r²SCAN run on InP (indium monophosphide) (F-43m, cubic), ordered C-for-P substitution (1 per 8 P sites), F-43m In8P7C cell, zero net charge, (111)[11-2] shear deformation with all other strains free to relax finished: change in volume when sheared to 38.5% strain = -5.3 %
ωB97M-V/SMD//B3LYP-D4 with 12 explicit outer waters plus a DLPNO-CCSD(T) correction found without them run on uptake of dissolved C3H4N2 by the aqueous [Au(C3H4N2)(H2O)]⁺ cation to form [Au(C3H4N2)2]⁺ with loss of one H2O, ligand, in any protonation state: imidazole (remark: the same calculation in ωB97M-V/SMD missed its lab check; the method's mean absolute error on like measurements is 2.3 log units) finished: log K for binding at 25 °C = 11.4
harmonic transition-state theory on rev-vdW-DF2 run on scission of Zr(CH2)(CH3)* into Zr(CH3)* and CH2* on Al-terminated ZrAl3 (110) in the D0₂₃ (ZrAl3-type) structure (remark: this method missed its lab check on barriers; the saddle has no imaginary mode on a rigid slab) finished: log10 k_fwd (s⁻¹) at 200 °C = 3.2, log10 k_fwd (s⁻¹) at 300 °C = 4.9, log10 k_fwd (s⁻¹) at 400 °C = 6.1, common logarithm of the rate constant of the back reaction in s⁻¹ per site, at 300 °C and unit coverages = 4.8
TASK run on aluminum vacancy near the Al2O3/Al0.25Ga0.75N(0001) interface, 0.8 Å into the Al0.25Ga0.75N from interface 1 (Ga-face (0001) Al0.25Ga0.75N against Al2O3), site bonded to 3 N + 1 O (remark: one site in one model; a metastable level in HSE06; includes a wider rearrangement of the stack; not converged with the cell's size; the same calculation in HSE06 missed its lab check) finished: +2/-1 trap level above the Al0.25Ga0.75N valence band edge = 1.32 eV
r2SCAN on HSE06 geometries run on quartz-type germanium(IV) oxide, Al–H defect pair (Al_Ge–H_i), charge +1, spin 1/2, about C1 symmetry, nucleus: Ge with 4 O at 1.72 to 1.83 Å, 1.83 Å from the atom with the most spin (remark: HSE06, which gave the structure, may spread the hole too far) finished: germanium-73 quadrupole coupling constant (QCC) = -42.7 MHz, net spin within the atom's Voronoi cell = -0.010 electrons
HSE run on wurtzite aluminium nitride (P6_3mc, hexagonal), interstitial Al (Al_i), net magnetization 1 μB (q = 0), 0 μB (q = -1), metastable geometry for q = 0 (remark: such barriers missed their lab check, and real ones can be far lower) finished: classical electron capture barrier at charge 0 from the configuration coordinate diagram = 0.01 eV, Marcus activation energy for electron capture by the defect in charge state 0 = 0.01 eV
LAK on r2SCAN geometries run on amorphous GaZnO_x (Ga/Zn = 1/2), O atom (bonded to 2 Ga and 1 Zn at 1.89 to 1.97 Å), defect-free, melt-quenched sample 5 (remark: such values missed their lab check; a learned potential made the glass) finished: ¹⁷O QCC (C_Q) = 3.87 MHz
DD-PBE0 on HSE06 geometries run on corundum (aluminum(III) oxide), Mg–N defect pair (Mg_Al–N_O), charge +1, spin 1/2, about C1 symmetry, nucleus: Mg with 5 O at 1.85 to 2.22 Å and 1 N at 2.15 Å, part of the defect, 2.15 Å from the atom with the most spin (remark: the isotropic part lacks core polarization) finished: isotropic part of the ²⁵Mg hyperfine tensor = 2.78 MHz, ²⁵Mg axial hyperfine parameter b (A∥ = a + 2b) = -0.50 MHz
r²SCAN run on CuAu-I ordered InGaAs2, technetium-on-gallium substitution, 0 charge state, (001) monolayer superlattice of In and Ga planes approximating the largely random alloy (remark: such values missed their lab check; one k-point can split like atoms by about 0.3 eV) finished: As 3d binding-energy shift from the defect-free crystal in the initial-state approximation (average of 4 atoms 2.4 Å from the defect center) = -0.02 eV
r2SCAN on r2SCAN+rVV10 geometries run on bare monoclinic HfO2(-111), C atom (in C3H9Si; bonded to 3 H and Si; one of 3 alike) of reacted SiMe3F (split into C3H9Si (on O) and F (on Hf)), coverage 0.76 per nm² (remark: other products may be lower) finished: ground-state QTAIM charge of C = -0.73 e, net Bader charge of the core-ionized carbon atom, core-hole charge included = -1.41 e, adsorbate's uptake of Bader electrons in response to core ionisation (overstates the charge transfer) = 0.13, peak-to-peak variation of the initial-state carbon 1s shift among like atoms = 0.39 eV
HSE run on molybdenite (moly disulfide) (P6_3/mmc, hexagonal), substitutional Ge impurity at the Mo site (Ge_Mo) finished: (1−/2−) thermodynamic transition level below the conduction band edge = 0.52 eV
PBE0-D3(BJ)//ωB97X-D3(BJ) run on gas-phase ligand metathesis Ir(hfac)(CO)2 + AlCl3 → IrCl(CO)2 + Al(hfac)Cl2, hfac: hexafluoroacetylacetonate (remark: not checked against measurements) finished: H(TS) − ΣH(isolated starting reactants) at 298 K for step 1 of 2 on the singlet path = -46.3 kJ mol⁻¹
HSE06 ΔSCF on r2SCAN geometries run on germanium-I, B–Li defect pair (B_Ge–Li_i), at the measured lattice, charge 0, atom: B with 4 Ge at 2.15 to 2.19 Å and 1 Li at 2.29 Å, part of the defect (remark: such values missed their lab check, which had only other elements; one k-point can split like atoms by about 0.3 eV) finished: B 1s core-level binding energy shift relative to substitutional B on the Ge site in charge state -1 = 0.43 eV
HSE06 ΔSCF on r2SCAN geometries run on 4H-carborundum, substitutional Tc impurity at the Si site (Tc_Si), 4H polytype, charge -1, on the Si site with 4 C at 1.89 to 1.90 Å, atom: C with 3 Si at 1.86 Å and 1 Tc at 2.02 Å, 2.0 Å from the defect (remark: such values missed their lab check) finished: ΔEB(C 1s) relative to the same site in the perfect lattice = -0.88 eV, C 1s core-level binding energy shift relative to the average over C sites in the perfect crystal = -0.86 eV
r2SCAN on r2SCAN+rVV10 geometries run on a-Si3N4 terminated by F (4.3 nm⁻²) and NH (4.3 nm⁻²), reacted acetic acid (split into C2H3O2 (on Si) and H (on N)), adsorbed at a surface density of 0.86 × 10¹⁴ per cm² (remark: one small patch, and a learned potential made the glass; the surface is metastable, as it has a lower form; other products may be lower) finished: change in the vacuum energy level from the adsorbate-free to the adsorbate-covered surface = -0.20 eV
binary-encounter-Bethe (BEB) theory on G0W0 levels//ωB97X-D3(BJ) run on gaseous TiF4(AsH3), name: (arsine)tetrafluorotitanium (remark: not checked against measurements) finished: maximum total EI cross section = 12.4 Å², E(σ_max) for electron-impact ionization = 96 eV
r2SCAN+rVV10 run on 2×1 reconstruction of clean Si0.25Ge0.75(001), band of the rock of GeH3 bonded to Si (mixed with the motion of the slab's own bonds; 2 modes per cell) at the reacting site after the step GeH4(g) → GeH3* + H* (at the two atoms of one dimer (bare Si and bare Si)), in-plane cell area of 2.5 nm² (remark: not checked against measurements; the product may have lower forms) finished: integrated IR absorption intensity per cell, polarised along the surface normal = 1.1 km/mol
r²SCAN run on amorphous In-Ga-Zn oxide (In:Ga:Zn = 4:1:1), O atom (bonded to 1 In, 1 Ga and 1 Zn; 2.75 Å from the defect) at an O vacancy (charge 0; the missing O was bonded to 2 In, 1 Ga and 1 Zn; nearest metals Zn at 1.7 Å, Ga at 1.7 Å, In at 2.4 Å, In at 2.4 Å and Ga at 3.3 Å) (remark: not checked against measurements; a learned potential made the glass; with the core hole its sign may differ) finished: initial-state O 1s binding energy relative to the average for oxygen in the defect-free film = 0.16 eV, initial-state O 1s core-level binding energy shift relative to the same atom in the defect-free structure = 0.30 eV
rev-vdW-DF2 run on single fluorine adatom supported on monolayer HfS2 in the 1T phase (remark: not checked against measurements) finished: energy of adsorption from the free atom (negative for stable adsorption) = -2.930 eV
transition-state theory on HSE06-D3(BJ)//r2SCAN+rVV10 with a ωB97M-V cluster correction run on diamond(100)-(2×1) with 1 H per dimer carbon (2 per dimer), etch step (*C)2(*CH)CH + NF2(g) → (*C)2(*CH)C• + NHF2(g) (NF2• taking H), simulation cell of 1.01 nm² (remark: r2SCAN+rVV10 missed its lab check on barriers; semilocal DFT tends to lower or remove radicals' barriers; the products lie above the transition state) finished: log10(r/s⁻¹) for barrier crossing per vacant site from the gas at 1 Torr and 25 °C = -15.1, log10(r/s⁻¹) for barrier crossing per vacant site from the gas at 1 Torr and 250 °C = -7.6, log10(r/s⁻¹) for barrier crossing per vacant site from the gas at 1 Torr and 600 °C = -3.4, log10 of the rate constant in s⁻¹ for passage from the adsorbed state through the TS at 25 °C = -6.4
harmonic transition-state theory on rev-vdW-DF2 run on reaction IrCp(CO)2* → Ir(cyclo[CCHCHCHCH])(CO)2* + H* on Ir(211) precovered with 5.5 H per nm², in-plane cell area 1.82 nm² (remark: this method missed its lab check on clean surfaces' barriers; an adsorbate's ring lies on the surface, and has nearly left its metal; may be too fast, as any rise to the separated fragments isn't counted) finished: log10 k_fwd (s⁻¹) at 200 °C = 7.3, log10 k_fwd (s⁻¹) at 300 °C = 8.5, log10 k_fwd (s⁻¹) at 400 °C = 9.4
r2SCAN+rVV10 run on bare alpha-quartz SiO2 (0001) with bridging-oxygen (siloxane) termination, reaction H2 → H* + H* (dissociative adsorption), in-plane supercell area of 1.44 nm² (remark: not checked against measurements) finished: initial-state adsorption energy ΔE_ads (negative if energetically favourable) = -0.04 eV, ΔEr (separated reactants → product) at the best site found = 0.36 eV
rev-vdW-DF2 run on otherwise clean Si(001)-(2×1) surface, band of the Sn-H stretch of SnH bonded to three Si (one mode per cell) at the reacting site before the step H* + H* → H2(g) (at the two atoms of one dimer (Si-H and Sn-H)), in-plane cell area of 2.4 nm² finished: harmonic normal-mode frequency = 1789 cm^-1
r2SCAN+rVV10 run on wurtzite ZnO(10-10) bearing 11.9 F per nm² after fluorination, Si atom (bonded to N and 3 C) of intact adsorbed SiMe3(NMe2), adsorbed at a surface density of 0.75 × 10¹⁴ per cm² (remark: the surface is metastable, as it has a lower form; a bond of the surface opens) finished: bonded Si–N distance = 1.83 Å, distance from Si to its nearest bonded C neighbour = 1.86 Å, distance from Si to its farthest bonded C neighbor = 1.87 Å, vertical distance above the highest heavy atom of the adsorbate-free surface = 2.4 Å
r2SCAN ΔSCF on HSE06 geometries run on a-HfO2 on a-InGaZnO4, O atom (bonded to 3 Hf at 2.10 to 2.14 Å; 5.7 Å into the amorphous HfO2 from the interface) in a stack (remark: atoms' shifts narrowly missed their lab check; one small model of the interface) finished: ΔBE(O 1s) vs. the amorphous HfO2 interior mean = -0.01 eV
RPBE run on Ni (nickel) (Fm-3m, cubic), Cr–vacancy defect pair (Cr_Ni–V_Ni), ground-state configuration along the migration path finished: solute local moment = -2.4 μB, difference in total spin moment between the defective and perfect supercells, M(defect) − M(perfect) = -6.0 μB
r²SCAN run on Pt2Al3 (P-3m1), free-standing 0.97 nm diameter [0001] nanowire, 24 atoms per repeat, as Al14Pt10, 300 K, current along the wire (remark: not checked against measurements) finished: ballistic conductance = 4.70 G₀, area-normalized ballistic conductance = 0.495 ×10¹⁵ S/m², per-area ballistic conductance ratio (G/A)/(G/A)_bulk = 1.54, bulk-normalized conductivity (CRTA, same τ as bulk) = 1.06
LAK on r2SCAN geometries run on In-Ga-Zn oxide (amorphous, 5:1:3 metal atomic ratio), In atom (bonded to 5 O; to 6 O without the defect; 1.39 Å from the defect) at an O vacancy (charge +2; the missing O was bonded to 2 In and 1 Ga; nearest metals In at 1.4 Å, In at 2.5 Å, Zn at 2.9 Å, Ga at 3.0 Å and Zn at 3.3 Å) (remark: such values missed their lab check, which had only other elements; a learned potential made the glass; includes a lasting rearrangement of the glass) finished: C_Q (e²qQ/h) of ¹¹⁵In = 234 MHz
HSE06 on r2SCAN geometries run on AlSb (aluminium antimonide) (F-43m, cubic), Cd_Al substitutional defect at a 90° Shockley partial with Al core, Burgers vector 1/6⟨112⟩, line along ⟨110⟩, glide plane (111), core structure: glide set, with the double-period reconstruction, one defect per 17.5 Å of line (remark: the same calculation in r2SCAN missed its lab check in Si; includes the potential of a charged line, which depends on the cell) finished: defect–dislocation binding energy at EF = EV + 0.37 eV, positive for attraction = 0.95 eV, defect–dislocation binding energy at EF = EV + 1.15 eV, positive for attraction = 0.08 eV
HSE run on m-zirconium(IV) oxide, Ga–Ta defect pair (Ga_Zr–Ta_Zr), charge +1, spin 1/2, about C1 symmetry, nucleus: O with 1 Ga at 1.91 Å and 2 Zr at 2.04 to 2.15 Å, 2.74 Å from the atom with the most spin (remark: a lower, rearranged state exists) finished: integrated p spin density inside the atomic PAW sphere = 0.019 electrons
a collision-limit estimate on ωB97M(2)//PBE0-D3(BJ) run on the gas-phase reaction Bi(SiH3)3 → Bi(SiH3)2 + SiH3 (remark: not checked against measurements) finished: log10 of the upper limit to the high-pressure-limit rate constant (s⁻¹) at 300 °C = -2.0, log10 of the upper limit to the high-pressure-limit rate constant (s⁻¹) at 400 °C = 1.0
GGA-PBEsol run on Hf migration along the hcp Ru (11-22)[1-100] symmetric tilt GB (remark: the same calculation in r2SCAN missed its lab check) finished: ΔE_sub of Hf relative to the most stable Hf state there = 0.00 eV, excess energy of the Hf_Ru–V_Ru defect complex over the most favorable Hf state there = 1.80 eV